Computed values

With HSE, we obtain for Bi3Tl3Se2STe3 (Cm) a ΔEf of -0.39 eV atom⁻¹.
With vdW-DF2, we obtain for Mg₃SiO (No. 221) (remark: without LO-TO splitting) an ω_max(Γ) of 415 cm-1.